Simulation summary

r²SCAN predicts that AgPtSr$_{3}$ [P2$_{1}$/c, monoclinic] has a formation energy from the elements of -0.51 eV atom⁻¹. r²SCAN predicts that AuK$_{3}$Ge$_{4}$ [Pmmn, orthorhombic] has a formation energy from the elements of -0.32 eV atom⁻¹. r2SCAN+U+rVV10 predicts that MnCaTlCl$_{5}$ [C2/c, monoclinic] has a formation energy from the elements of -1.89 eV atom⁻¹. r2SCAN+rVV10 predicts that Cs2Ag2MgBr6 [R-3m] has a formation energy from the elements of -1.33 eV atom⁻¹. r²SCAN gives LaScTiIr2 [I-4m2] a formation energy from the elements of -0.85 eV atom⁻¹. r²SCAN predicts that Zn$_{6}$PtMg$_{2}$ [C2/m, monoclinic] has a formation energy from the elements of -0.26 eV atom⁻¹. r²SCAN gives Sc$_{7}$C$_{2}$Sb$_{3}$ [Cmmm, orthorhombic] a formation energy from the elements of -0.90 eV atom⁻¹. r²SCAN gives AlGaAu$_{6}$Ba$_{2}$ [C2/m, monoclinic] a formation energy from the elements of -0.63 eV atom⁻¹. r²SCAN predicts that RbNaMgP2O7 [Pna21] has a formation energy from the elements of -2.62 eV atom⁻¹. r²SCAN predicts that Ti$_{5}$Bi$_{4}$Sr$_{2}$O$_{18}$ [P1, triclinic] has a formation energy from the elements of -2.69 eV atom⁻¹. r²SCAN gives CeSr$_{2}$F$_{8}$ [I-42m, tetragonal] a formation energy from the elements of -4.09 eV atom⁻¹. r²SCAN gives AlSrSi$_{2}$ [Pnma, orthorhombic] a formation energy from the elements of -0.29 eV atom⁻¹.